DFT results

When the (110) face of Mg2CdZnO4 [P4mm] (thickness t = 6.6 Å) is calculated with PBEsol, the surface formation energy is 0.68 J m-2.

We ran r2SCAN on the (11-20) surface of InGaP2 [P3m1] (6.0 Å film) and found that its surface formation energy is 0.71 J m-2.